{"formula": "amorphous In-Ga oxide (In:Ga = 1:2)", "case": "In atom (bonded to 5 O; to 6 O without the defect; 2.05 Å from the defect) at an O vacancy (charge +2; the missing O was bonded to 1 In and 2 Ga; nearest metals In at 2.1 Å, Ga at 2.2 Å, Ga at 2.4 Å, Ga at 3.0 Å and Ga at 3.7 Å)", "xc": "r²SCAN", "remark": "such values missed their lab check, which had only other elements; a learned potential made the glass; includes a lasting rearrangement of the glass", "quadrupole coupling C_Q of ¹¹⁵In [MHz]": 293, "field-gradient asymmetry η": 0.49}
{"formula": "In₂O₃ (amorphous)", "case": "In atom (bonded to 5 O; 3.52 Å from the defect) at interstitial H (charge -1; as a hydroxyl; nearest metals In at 2.5 Å, In at 2.7 Å, In at 2.9 Å, In at 2.9 Å and In at 3.1 Å)", "xc": "r²SCAN", "remark": "such values missed their lab check, which had only other elements; a learned potential made the glass; the structure isn't a minimum in HSE06; it may ionize in a larger cell; metals trap two of the electrons, and in HSE06 such forms are almost never as stable as charge +1", "quadrupole coupling C_Q of ¹¹⁵In [MHz]": -159, "field-gradient asymmetry η": 0.41}
{"formula": "a-In-Zn-O (cation ratio In:Zn = 2:1)", "case": "In atom (bonded to 5 O and 1 H; to 6 O without the defect; 1.96 Å from the defect) at interstitial H (charge -1; as H on metal; nearest metals In at 1.8 Å, In at 2.0 Å, Zn at 2.9 Å, Zn at 3.1 Å and In at 3.4 Å)", "xc": "r²SCAN", "remark": "such values missed their lab check, which had only other elements; a learned potential made the glass; usually not the lowest form at this charge", "quadrupole coupling C_Q of ¹¹⁵In [MHz]": -118, "field-gradient asymmetry η": 0.82}
{"formula": "a-In-Zn-O (cation ratio In:Zn = 1:1)", "case": "In atom (bonded to 5 O at 2.07 to 2.28 Å), defect-free quenched configuration #7", "xc": "HSE06 on r2SCAN geometries", "remark": "such values missed their lab check, which had only other elements; a learned potential made the glass; the sign means little, as η is near 1", "quadrupole coupling C_Q of ¹¹⁵In [MHz]": 173}
{"formula": "In-Ga-Zn oxide (amorphous, 4:1:1 metal atomic ratio)", "case": "In atom (bonded to 4 O at 2.03 to 2.20 Å), defect-free quenched configuration #6", "xc": "HSE06 on r2SCAN geometries", "remark": "such values missed their lab check, which had only other elements; a learned potential made the glass; the sign means little, as η is near 1", "quadrupole coupling C_Q of ¹¹⁵In [MHz]": -320}
{"formula": "amorphous In-Zn oxide (In:Zn = 1:5)", "case": "In atom (bonded to 5 O; to 6 O without the defect; 3.99 Å from the defect) at an O vacancy holding one H (charge +1; as H on metal; the missing O was bonded to 4 Zn; nearest metals Zn at 1.9 Å, Zn at 1.9 Å, Zn at 2.1 Å, Zn at 2.6 Å and Zn at 3.2 Å)", "xc": "LAK on r2SCAN geometries", "remark": "such values missed their lab check, which had only other elements; a learned potential made the glass", "quadrupole coupling C_Q of ¹¹⁵In [MHz]": -198}
{"formula": "a-In-Ga-O (cation ratio In:Ga = 1:1)", "case": "In atom (bonded to 5 O and 1 H; to 5 O without the defect; 1.94 Å from the defect) at an O vacancy holding two H (charge 0; as two H on metals; the missing O was bonded to 2 In and 2 Ga; nearest metals Ga at 2.2 Å, Ga at 2.2 Å, In at 2.3 Å, In at 2.8 Å and In at 3.4 Å)", "xc": "HSE06 on r2SCAN geometries", "remark": "such values missed their lab check, which had only other elements; a learned potential made the glass; the sign means little, as η is near 1", "quadrupole coupling C_Q of ¹¹⁵In [MHz]": -132}
{"formula": "In-Ga-Zn oxide (amorphous, 10:1:1 metal atomic ratio)", "case": "In atom (with a share of the trapped electrons; neighbours O at 2.18, 2.19 and 2.29 Å; H at 1.86 Å; nearest metal Ga at 2.76 Å; 1.4 Å from the defect) at an O vacancy with one H 2.5 Å away (charge -1; as H on metal; the missing O was bonded to 2 In and 1 Ga; the metals nearest to the vacant site are In at 1.4 Å, Ga at 1.6 Å, In at 2.2 Å, In at 3.2 Å and In at 3.5 Å)", "xc": "LAK on r2SCAN geometries", "remark": "such values missed their lab check, which had only other elements; a learned potential made the glass; metals trap two of the electrons, and in HSE06 such forms are almost never as stable as charge +1", "quadrupole coupling C_Q of ¹¹⁵In [MHz]": 199, "field-gradient asymmetry η": 0.35}
{"formula": "amorphous In-Ga oxide (In:Ga = 3:1)", "case": "In atom (bonded to 6 O at 2.14 to 2.40 Å), defect-free, quenched sample 5", "xc": "HSE06 on r2SCAN geometries", "remark": "such values missed their lab check, which had only other elements; a learned potential made the glass", "quadrupole coupling C_Q of ¹¹⁵In [MHz]": 78}
{"formula": "a-In-Ga-O (cation ratio In:Ga = 2:1)", "case": "In atom (bonded to 5 O; 2.32 Å from the defect) at an O vacancy with one H 4.3 Å away (charge -1; as H on metal; the missing O was bonded to 2 In and 1 Ga; the metals nearest to the vacant site are In at 1.8 Å, In at 2.0 Å, In at 2.2 Å, In at 2.3 Å and In at 3.8 Å)", "xc": "r²SCAN", "remark": "such values missed their lab check, which had only other elements; a learned potential made the glass; it may ionize in a larger cell; metals trap two of the electrons, and in HSE06 such forms are almost never as stable as charge +1", "quadrupole coupling C_Q of ¹¹⁵In [MHz]": 195, "field-gradient asymmetry η": 0.73}
{"formula": "a-In-Zn-O (cation ratio In:Zn = 5:1)", "case": "In atom (bonded to 5 O at 2.09 to 2.16 Å) (the lower in coupling of 2 such), defect-free quenched configuration #4", "xc": "r²SCAN", "remark": "such values missed their lab check, which had only other elements; a learned potential made the glass", "quadrupole coupling C_Q of ¹¹⁵In [MHz]": -187, "field-gradient asymmetry η": 0.72}
{"formula": "amorphous In-Zn oxide (In:Zn = 1:3)", "case": "In atom (neighbours O at 2.05, 2.17, 2.19, 2.27 and 2.29 Å; nearest metal Zn at 2.96 Å; 3.04 Å from the defect) at interstitial H (charge +1; as a hydroxyl; nearest metals Zn at 2.3 Å, Zn at 2.5 Å, In at 2.8 Å, In at 2.8 Å and In at 3.0 Å)", "xc": "LAK on r2SCAN geometries", "remark": "such values missed their lab check, which had only other elements; a learned potential made the glass; includes a lasting rearrangement of the glass; the sign means little, as η is near 1", "quadrupole coupling C_Q of ¹¹⁵In [MHz]": 188, "field-gradient asymmetry η": 1}
{"formula": "amorphous In-Ga-Zn oxide (In:Ga:Zn = 5:1:6)", "case": "In atom (bonded to 6 O; 2.82 Å from the defect) at interstitial H (charge +1; as a hydroxyl; nearest metals Zn at 2.2 Å, In at 2.5 Å, Zn at 2.5 Å, In at 2.5 Å and In at 2.6 Å)", "xc": "r²SCAN", "remark": "such values missed their lab check, which had only other elements; a learned potential made the glass", "quadrupole coupling C_Q of ¹¹⁵In [MHz]": -121, "field-gradient asymmetry η": 0.45}
{"formula": "In-Ga-Zn oxide (amorphous, 3:1:1 metal atomic ratio)", "case": "In atom (bonded to 6 O; 2.45 Å from the defect) at interstitial H (charge +1; as a hydroxyl; nearest metals Zn at 2.2 Å, In at 2.4 Å, In at 2.6 Å, Ga at 2.6 Å and In at 2.9 Å)", "xc": "HSE06 on r2SCAN geometries", "remark": "such values missed their lab check, which had only other elements; a learned potential made the glass", "quadrupole coupling C_Q of ¹¹⁵In [MHz]": 173}
{"formula": "In-Ga-Zn oxide (amorphous, 2:1:2 metal atomic ratio)", "case": "In atom (bonded to 5 O; 3.66 Å from the defect) at an O vacancy (charge +2; the missing O was bonded to 2 In and 1 Zn; nearest metals In at 2.3 Å, Zn at 2.6 Å, Zn at 2.8 Å, In at 2.9 Å and Zn at 3.2 Å)", "xc": "HSE06 on r2SCAN geometries", "remark": "such values missed their lab check, which had only other elements; a learned potential made the glass", "quadrupole coupling C_Q of ¹¹⁵In [MHz]": 292}
{"formula": "In-Ga-Zn oxide (amorphous, 3:1:2 metal atomic ratio)", "case": "In atom (bonded to 6 O; 3.63 Å from the defect) at an O vacancy holding two H (charge 0; as two H on metals; the missing O was bonded to 1 In and 2 Zn; nearest metals Zn at 2.0 Å, In at 2.0 Å, Zn at 2.3 Å, In at 3.2 Å and Ga at 3.5 Å)", "xc": "r²SCAN", "remark": "such values missed their lab check, which had only other elements; a learned potential made the glass", "quadrupole coupling C_Q of ¹¹⁵In [MHz]": -187, "field-gradient asymmetry η": 0.60}
{"formula": "In-Ga-Zn oxide (amorphous, 1:1:2 metal atomic ratio)", "case": "In atom (bonded to 5 O; 3.68 Å from the defect) at an O vacancy (charge +2; the missing O was bonded to 2 In and 2 Zn; nearest metals Zn at 2.3 Å, In at 2.3 Å, In at 2.3 Å, Zn at 2.8 Å and Zn at 3.2 Å)", "xc": "LAK on r2SCAN geometries", "remark": "such values missed their lab check, which had only other elements; a learned potential made the glass", "quadrupole coupling C_Q of ¹¹⁵In [MHz]": 174}
{"formula": "In-Ga-Zn oxide (amorphous, 3:2:1 metal atomic ratio)", "case": "In atom (bonded to 5 O; 2.85 Å from the defect) at interstitial H (charge +1; as a hydroxyl; nearest metals In at 2.5 Å, Zn at 2.5 Å, Zn at 2.8 Å, In at 2.9 Å and In at 3.0 Å)", "xc": "LAK on r2SCAN geometries", "remark": "such values missed their lab check, which had only other elements; a learned potential made the glass", "quadrupole coupling C_Q of ¹¹⁵In [MHz]": -323}
{"formula": "amorphous InGaZnO4 (cooled at 270 K/ps)", "case": "In atom (with a share of the trapped electrons; neighbours O at 2.08, 2.10 and 2.23 Å; nearest metal Zn at 2.66 Å; 1.57 Å from the defect) at an O vacancy with one H 3.5 Å away (charge -1; as H on metal; the missing O was bonded to 1 In and 3 Zn; the metals nearest to the vacant site are In at 1.6 Å, In at 1.8 Å, Zn at 2.0 Å, Zn at 3.6 Å and In at 3.9 Å)", "xc": "r²SCAN", "remark": "such values missed their lab check, which had only other elements; a learned potential made the glass; metals trap two of the electrons, and in HSE06 such forms are almost never as stable as charge +1; includes a lasting rearrangement of the glass", "quadrupole coupling C_Q of ¹¹⁵In [MHz]": 333, "field-gradient asymmetry η": 0.83}
{"formula": "amorphous In-Zn oxide (In:Zn = 1:2)", "case": "In atom (bonded to 5 O; 3.56 Å from the defect) at an O vacancy holding two H (charge 0; as two H on metals; the missing O was bonded to 2 In and 2 Zn; nearest metals In at 2.1 Å, Zn at 2.2 Å, Zn at 2.4 Å, In at 2.8 Å and Zn at 3.0 Å)", "xc": "r²SCAN", "remark": "such values missed their lab check, which had only other elements; a learned potential made the glass; includes a lasting rearrangement of the glass; the sign means little, as η is near 1", "quadrupole coupling C_Q of ¹¹⁵In [MHz]": -229, "field-gradient asymmetry η": 0.90}
{"formula": "In-Ga-Zn oxide (amorphous, 1:3:6 metal atomic ratio)", "case": "In atom (bonded to 5 O; 2.81 Å from the defect) at an O vacancy holding two H (charge 0; as two H on metals; the missing O was bonded to 3 In and 1 Zn; nearest metals Zn at 2.3 Å, In at 2.3 Å, In at 2.4 Å, In at 2.5 Å and In at 3.0 Å)", "xc": "LAK on r2SCAN geometries", "remark": "such values missed their lab check, which had only other elements; a learned potential made the glass", "quadrupole coupling C_Q of ¹¹⁵In [MHz]": -158}
{"formula": "In-Ga-Zn oxide (amorphous, 1:4:1 metal atomic ratio)", "case": "In atom (bonded to 5 O; 3.14 Å from the defect) at interstitial H (charge +1; as a hydroxyl; nearest metals Ga at 2.4 Å, In at 2.8 Å, Ga at 2.8 Å, Ga at 3.0 Å and In at 3.1 Å)", "xc": "HSE06 on r2SCAN geometries", "remark": "such values missed their lab check, which had only other elements; a learned potential made the glass", "quadrupole coupling C_Q of ¹¹⁵In [MHz]": -155}
{"formula": "In-Ga-Zn oxide (amorphous, 2:1:3 metal atomic ratio)", "case": "In atom (bonded to 5 O at 2.06 to 2.30 Å), defect-free quenched configuration #4", "xc": "r²SCAN", "remark": "such values missed their lab check, which had only other elements; a learned potential made the glass", "quadrupole coupling C_Q of ¹¹⁵In [MHz]": -259, "field-gradient asymmetry η": 0.35}
{"formula": "amorphous In-Ga-Zn oxide (In:Ga:Zn = 5:1:3)", "case": "In atom (bonded to 6 O; 3.89 Å from the defect) at an O vacancy holding one H (charge +1; as H on metal; the missing O was bonded to 2 In and 2 Zn; nearest metals Zn at 1.9 Å, Zn at 2.0 Å, In at 2.2 Å, In at 2.4 Å and Ga at 3.3 Å)", "xc": "LAK on r2SCAN geometries", "remark": "such values missed their lab check, which had only other elements; a learned potential made the glass", "quadrupole coupling C_Q of ¹¹⁵In [MHz]": 100}